Simulation summary

| compound | space group | theory | remark | highest phonon frequency [cm-1] |
|---|---|---|---|---|
| Ba2Ge | Pnma | DFT (r2SCAN) | may be too low, without LO-TO splitting | 145 |